bare (001) surface of C54-TiSi2, surface Ti atom (bonded to 8 Si, and to F of the adsorbate; level with the adsorbate-free surface's top heavy atom) beside intact adsorbed CH3F, coverage 0.64 × 10¹⁴ cm⁻² | r²SCAN ΔSCF on r²SCAN+rVV10 geometries (remark: its lab check passed, but had no case like this; the thin slab distorts; the surface is metastable, as it has a lower form) | Ti 2p3/2 core-level shift with respect to the substrate line: 0.63 eV | initial-state Ti 2p3/2 chemical shift referenced to the substrate signal: 1.01 eV | final-state component of the Ti 2p3/2 CLS (referenced to the substrate line): -0.38 eV
(001)-oriented anatase TiO2 after surface hydroxylation (4.7 × 10¹⁴ terminal OH groups/cm²), Ti atom (in F2HOTi; bonded to 2 F and O, and to 2 O of the surface) of the adsorbed product of the step O-TiF3* + H2O → O-TiF2(OH)* + HF (earlier: TiF4 binds at O-H and loses F as HF), coverage 0.78 × 10¹⁴ cm⁻² | r²SCAN ΔSCF on r²SCAN+rVV10 geometries (remark: not checked against measurements; the real surface's full reconstruction is left out; the product may have lower forms; less sure, as electrons probably drifted into a level that the hole pulls down; less sure for a transition metal in a compound) | Ti 2p3/2 BE shift from Ti with 4 bonded F neighbors in TiF4 vapor: -3.53 eV | final-state effect on the Ti 2p3/2 core-electron binding energy shift from Ti bonded to 4 F in gaseous TiF4: -2.62 eV
bare TiN(100), surface Ti atom (bonded to 5 N, and to N of the adsorbate; 0.2 Å above the adsorbate-free surface's top heavy atom) beside the adsorbed product of the step Zr(NMe2)4 → Zr(NMe2)3* + NMe2*, coverage 0.86 per nm² | r²SCAN ΔSCF on r²SCAN+rVV10 geometries (remark: its lab check passed, but had no case like this; the program warned about the relaxation's electronic state; the product may have lower forms) | Ti 2p3/2 core-level shift with respect to the substrate line: 0.51 eV | initial-state Ti 2p3/2 chemical shift referenced to the substrate signal: 0.50 eV | final-state component of the Ti 2p3/2 CLS (referenced to the substrate line): 0.01 eV